{"compound": "rhombohedral ClINi", "space_group": "R3m, rhombohedral", "method": "PBE+D3(BJ)", "remark": "doubtful: the gap is so narrow that the bands may be crossed or inverted", "theoretical E_gap [eV]": 0.03}
{"compound": "orthorhombic ordered Sn0.5Si0.5O2", "space_group": "Cmmm, orthorhombic", "system": "(010) surface plane, 12.9 Å thin film", "method": "PBE+D3", "theoretical E_gap [eV]": 1.09}